Q: What does RPBE give for a Si dangling bond backed by two O and one Si near the SiO$_{2}$/Si(110) interface (1.4 Å into the amorphous SiO2 from interface 1, total charge 0, reaction: Si-H + HF → Si-F + H2) (remark: one path at one site in one model; not checked against measurements)?
A: The energy barrier from the initial state to the transition state is 1.48 eV.